{"formula": "MoS2", "case": "2D form, uniaxial ε = +1% along the shortest lattice translation", "xc": "PBE0@PBE", "IP [eV]": 6.5}